DFT results

| formula | space group | case | functional | result |
|---|---|---|---|---|
| HgCd3Zn2Te2Se4 | P-4m2, no. 115 | - | r2SCAN+rVV10 | bulk modulus 54 GPa |
| K2Br | P63/mmc | (10-13) surface | r2SCAN+rVV10 | work function 2.21 eV |